First-principles data

1. Ca2SbI [P3m1]: PBEsol lowest optical phonon at the zone centre (negative if imaginary) 50.50 cm⁻¹, mean electronic relative permittivity 5.934, long-wavelength refractive index (mean over directions) 2.436
2. monoclinic Ag2InGaGeO6 [C2]: LAK onset of strong absorption (10 per μm) 4.106 eV, reflectance at 589 nm 11.88 %, refractive index at 589 nm 2.052, extinction coefficient at 589 nm 0.002, refractive index at 193 nm 1.681, extinction coefficient at 193 nm 0.890
3. tetragonal Ti4NiRh [P4/mmm]: HSE06 computed band gap 0.00 eV
4. MnGaNO [Pca21]: mBJ (remark: not the ground state) hole mass (harmonic mean over directions) 1.191 m_e, largest spin moment on one atom 4.408 μB
5. hexagonal Mg3Ni2PdGa3 [P-6]: PBEsol volume 14.9 Å³ per atom
6. rhombohedral Sc5InGaN7 [R3m]: PET-OMat-S (machine-learned potential) (remark: without LO-TO splitting) highest zone-center phonon 631 cm⁻¹
7. cubic Ca2ZnGe [Fm-3m]: r2SCAN longitudinal speed of sound in a polycrystal 4.837 km/s, transverse speed of sound in a polycrystal 2.995 km/s, elastic Debye temperature 341.5 K
8. tetragonal LiAsO2 [P4/nmm]: rev-vdW-DF2 median energy of the optical transitions 3.255 eV
9. trigonal RbIrSbO6 [P312]: MACE-MPA-0 (machine-learned potential) shear modulus (Hill average) 13.51 GPa, Young's modulus (Hill average) 36.16 GPa, elastic constant C11 106.5 GPa, elastic constant C12 67.96 GPa, elastic constant C13 12.63 GPa, elastic constant C33 30.38 GPa
10. MnIrPt6 [I4/mmm]: HSEsol density of states within about 0.4 eV of the Fermi level 0.771 states/eV per atom, largest spin moment on one atom 4.410 μB
11. Heusler NbCo2Al, spiral order, spins rotating in 120° steps: PBEsol mean distance to the nearest neighbour 2.551 Å
12. cubic HfAu4Zn [F-43m]: vdW-DF-C09 computed band gap 0.00 eV
13. orthorhombic ordered PbSn2Mg0.5Cd0.5Te4 [Fmmm]: PET-MAD-S 1.6 (machine-learned potential) shear modulus (Hill average) 12.41 GPa, Young's modulus (Hill average) 33.77 GPa, Poisson's ratio (Hill average) 0.361, longitudinal speed of sound in a polycrystal 2.920 km/s, transverse speed of sound in a polycrystal 1.364 km/s, elastic Debye temperature 144.2 K
14. HfZr2N [Immm]: PBEsol bulk modulus 147 GPa
15. orthorhombic CS2 [Pbcn]: SCAN+rVV10 hole mass (harmonic mean over directions) 1.432 m_e
16. tetragonal Sc5SiS4 [I4/m]: BLYP density of states within about 0.2 eV of the Fermi level 0.491 states/eV per atom
17. trigonal ordered Mg0.125Cd0.5Zn0.375S [P3m1], -1.6% axial strain in the [0001] direction: HSE06 computed band gap 2.46 eV
18. Sr2LuNbO6 [C2/m]: PBEsol lowest optical phonon at the zone centre (negative if imaginary) 70.88 cm⁻¹, mean electronic relative permittivity 4.777, long-wavelength refractive index (mean over directions) 2.186
19. orthorhombic IrCu2Al4 [Cmmm], under an applied pressure of 3 GPa: PET-OMAD-S (machine-learned potential) volume 14.0 Å³ per atom
20. tetragonal LuInSn2 [P4/nmm], [110], [001] shear strain component = +1.5%: r2SCAN+SOC density of states within about 0.2 eV of the Fermi level 0.390 states/eV per atom, energy relative to the unstrained cell 0.308 meV/atom, shear stress 0.263 GPa
21. rhombohedral CaSnC2O6 [R-3]: GW (G₀W₀@HSE06) computed band gap 5.99 eV
22. orthorhombic Mg3Pt3Ga2 [Immm]: r2SCAN volume 15.5 Å³ per atom
23. tetragonal MnFe2Al [I4/mmm]: SevenNet-0 (machine-learned potential) volume 11.5 Å³ per atom
24. cubic MnIrCoSn [F-43m]: HSE06 formation energy -0.44 eV per atom